First-principles data

DFT (r2SCAN) predicts that MnAlO3(OH) (space group Pm) has a bulk modulus of 198 GPa.